Fe₂Pd₃Ni in #12, (100)-oriented surface, 15.8 Å film
functional: PBEsol
work function Φ: 4.4 eV

Ag₂In, (001)-oriented film, about 12 Å thick ({0001} on the underlying hexagonal axes)
functional: PBEsol
work function Φ: 4.4 eV